DFT results

Formula; Symmetry; System; Theory; Remark; Result; expt.
In2AlN3; P3m1, #156; V(N)⁰ (site 2 of 6), 48-atom cell, from the pure elements; r2SCAN; -; E_form 3.69 eV; -
Hf3TiS8; P2/m, #10; -; HSE06; -; computed smallest direct gap 1.565 eV; -
Al3In3SbAs4P; Cm; -; PBEsol; -; "ρ 4.700 g cm⁻³; average nearest-neighbour interatomic distance 2.480 angstrom; lattice constant a 7.196 angstrom; lattice constant b 12.54 angstrom; c lattice constant 6.876 angstrom; angle β between the conventional lattice vectors a and c 90.10 degrees"; -
Ga; -; (010) film, about 12 Å thick, with Hg for the outermost Ga; PBE; -; vacuum work function 4.38 eV; -
B3 AlP (110) surface; -; 7.7 Å film; r2SCAN0; -; computed band gap 2.97 eV; bulk AlP (F-43m): band gap 2.43 eV
HfTiO4; P2_1/m, #11; -; MACE-MPA-0 (machine-learned potential); doubtful; average volume per atom 19.2 Å³ per atom; -
PbSe; -; (110) film, about 15 Å thick, with Ge for the outermost Pb; LDA; -; computed band gap 0.00 eV; -
rutile-type IrO2; -; Ga(Ir), 1 in 8; PET-OMat-S (machine-learned potential); -; substitution energy -2.46 eV; -
GeSi3; R3m; -; HSE06@PBE; -; computed band gap 1.07 eV; -
RhGe; Pnma; (001) surface, 16.1 Å film; PBEsol; -; surface energy γ 1.81 J m⁻²; -
CuI; P3m1; sheet, 2 layers; LDA; -; VBM depth below vacuum 4.78 eV; CuI (F-43m): ionisation energy 6 eV (photoemission threshold)
Si5C3SnGe; Cm; -; PET-OMat-S (machine-learned potential); -; K0 87 GPa; -
tetrataenite (NiFe); -; (101) face, 12.3 Å film; PBE; -; "D(E) averaged from about 0.2 eV below to about 0.2 eV above EF 0.813 states/eV per atom; spin polarization around the Fermi energy -57.34 %; max. atomic spin moment ms 2.813 Bohr magnetons"; -
Heusler MnRh2Sn (110) surface; -; 4.4 Å film; PBEsol; -; net magnetization 1.10 μB per atom; -
Zn2Ge2As3P; C2; -; HSEsol; -; computed band gap 0.99 eV; -
Janus SnSSe; P3m1, #156; sheet, 2 layers; r2SCAN+rVV10; -; average electron effective mass 0.34 m₀; -